ωB97M-V//ωB97X-D3(BJ) gives the gas-phase dissociative electron attachment e⁻ + GaMe2(PH3) → GaMe(PH3)⁻ + CH3 (remark: not checked against measurements; a structure keeps a stray imaginary mode) a thermochemical threshold energy at 0 K of 1.63 eV.